## Nb5VGe5 (space group I222)
DFT-r2SCAN results
remark: the magnetic order is undecided
net magnetic moment μ: 0.0 μB per atom

## Be15In2Ge15N32 (space group No. 1)
r2SCANh results
net magnetic moment μ: 0.0 μB per atom

## Er20Ru5RhPt54 (space group No. 79)
DFT-r2SCAN results
remark: 4f moments left out
net magnetic moment μ: 0.0 μB per atom

## CuMg30BSe32 (space group No. 8)
HSEsol results
net magnetic moment μ: 0.0 μB per atom

## Y2MgSiO6 (space group No. 14)
r2SCAN0 results
net magnetic moment μ: 0.0 μB per atom

## Ti2Ga2O (space group R-3m)
DFT-r2SCAN results
net magnetic moment μ: 0.0 μB per atom

## yttrium oxyborate (space group No. 36)
DFT-r2SCAN results
net magnetic moment μ: 0.0 μB per atom

## AlSi2B4O5N4(OH) (space group No. 1)
DFT-r2SCAN results
net magnetic moment μ: 0.0 μB per atom

## OsC3O3F2 (space group No. 144)
DFT-r2SCAN results
net magnetic moment μ: 0.0 μB per atom

## InGaO3 (space group No. 15)
DFT-r2SCAN results
net magnetic moment μ: 0.0 μB per atom

## LiF2 (space group No. 58)
r2SCAN+rVV10 results
net magnetic moment μ: 0.3 μB per atom

## Lu2O(CO3)2 (space group No. 84)
r2SCAN+rVV10 results
net magnetic moment μ: 0.0 μB per atom

## ZnMn2N3 (space group No. 160)
DFT-r2SCAN results
remark: the magnetic order is undecided
net magnetic moment μ: 0.0 μB per atom

## Co4Al3Si (space group No. 123)
DFT-r2SCAN results
net magnetic moment μ: 0.2 μB per atom

## Rb2Ir2PtGe3 (space group No. 59)
DFT-r2SCAN results
net magnetic moment μ: 0.0 μB per atom

## PdBi (space group No. 194)
r2SCAN+rVV10 results
net magnetic moment μ: 0.0 μB per atom

## NbMoO4 (space group No. 109)
DFT-r2SCAN results
net magnetic moment μ: 0.0 μB per atom

## NaBa8Cu3(AsO4)7(SO4) (space group No. 6)
r2SCAN+U results
remark: the magnetic order is undecided
net magnetic moment μ: 0.0 μB per atom

## K2La4O4Te3 (space group No. 139)
DFT-r2SCAN results
net magnetic moment μ: 0.0 μB per atom

## V12N13 (space group P-6m2)
DFT-r2SCAN results
net magnetic moment μ: 0.0 μB per atom

## Y11CuGa20O48 (space group C2)
r2SCANh results
net magnetic moment μ: 0.0 μB per atom

## MoP2 (space group Pm)
DFT-r2SCAN results
net magnetic moment μ: 0.0 μB per atom

## Be4Nb4N7 (space group No. 176)
DFT-r2SCAN results
net magnetic moment μ: 0.0 μB per atom

## Zn2PtO4 (space group No. 35)
DFT-HSE06 results
net magnetic moment μ: 0.0 μB per atom